Calculated properties

Within optB88-vdW//rev-vdW-DF2, *CHCCH + *O → *CHCC + *OH on Mo(111) (remark: the same calculation in rev-vdW-DF2 missed its lab check) is found to have an energy barrier measured from the isolated adsorbed reactants of 1.35 eV.
Within RPBE//rev-vdW-DF2, the surface reaction HI_ads + F_ads → HF_ads + I_ads on Ru(0001) (remark: a lower minimum lies just before the saddle; the top lies below the separated reactants or products) is found to have an energy barrier measured from the isolated adsorbed reactants of -0.08 eV.
the reaction CHC* + O* → C2* + OH* on Ir(211) was studied in rev-vdW-DF2 (remark: this method missed its lab check), where its energy barrier measured from the isolated adsorbed reactants equals 2.31 eV.
the reaction RhCl(PF3)2* + H* → Rh(PF3)2* + HCl* on Rh(111) precovered with 12.7 H per nm² (1.57 nm² cell) was studied in rev-vdW-DF2 (remark: this method missed its lab check on clean surfaces' barriers), where its energy barrier measured from the isolated adsorbed reactants equals 1.24 eV.